Calculated properties

1. Y$_2$CrN$_4$ [P2$_1$/m]: r²SCAN band gap pressure coefficient -5.2 meV/GPa, calculated dE_g/d ln V 0.53 eV, calculated direct band gap deformation potential ∂E$_g$,dir/∂ln V 0.21 eV, hydrostatic bulk modulus 102 GPa